formula  system  functional  remark  Ea of defect diffusion in charge state +1, 100–400 °C [eV]  log10 D0 (cm²/s), q = +1, 100–400 °C
interstitial H atom in amorphous InGaSnZnO of composition In:Ga:Sn:Zn = 2:1:1:2  145-atom model no. 5  r2SCAN + transition-state theory  a learned potential made the glass; the activation energy is too high, to judge by measurements on In-Ga-Zn oxides  1.11  -1.7